DFT results

compound & symmetry & system & method & result \\
\hline
CdCu$_2$SiSe$_2$S$_2$ & C2, No. 5 & electron carriers & HSE06+SOC & Seebeck coefficient at 900 K and a carrier concentration of 1e+18 cm⁻³ -425 μV K⁻¹; Seebeck coefficient at 900 K and a carrier concentration of 1e+19 cm⁻³ -234 μV K⁻¹; Seebeck coefficient at 900 K and a carrier concentration of 1e+20 cm⁻³ -92 μV K⁻¹ \\
CsSbS2 & P21/c & electrons & HSE06+SOC & Seebeck coefficient at 900 K and a carrier concentration of 1e+18 cm⁻³ -640 μV K⁻¹; Seebeck coefficient at 900 K and a carrier concentration of 1e+19 cm⁻³ -441 μV K⁻¹; Seebeck coefficient at 900 K and a carrier concentration of 1e+20 cm⁻³ -243 μV K⁻¹; Seebeck coefficient at 900 K and a carrier concentration of 1e+21 cm⁻³ -58 μV K⁻¹ \\